1. delafossite PdCoO2 in R-3m, -1% uniaxial strain along [0001]: DFT (r2SCAN) mean transverse strain 0.301 %
2. Pb₂NiF₆ in No. 164: WC mean electron effective mass 1.83 m_e
3. bcc Y in Im-3m, at 2 GPa: rVV10 density of states within about 0.2 eV of the Fermi level 2.514 states/eV per atom, mean Fermi velocity 2.749 10⁵ m/s
4. BaAg₂SiS₃Se in No. 35: hybrid DFT (HSE06) mean electron effective mass 0.23 m_e